Simulation summary

Q: What does r2SCAN+rVV10 give for zinc-blende Al0.83Sc0.17N with charge-compensating vacancies on 2.08% of the cation sublattice and 2.08% of the N sublattice (fully relaxed Al39Sc8N47 supercell, one special quasi-random structure)?
A: The effective coordination number of Al is 3.9, the average first-shell bond length of Al is 1.894 Å, the effective coordination number of Sc is 3.8, the average first-shell bond length of Sc is 2.062 Å, the effective coordination number of N is 3.8 and the average first-shell bond length of N is 1.912 Å.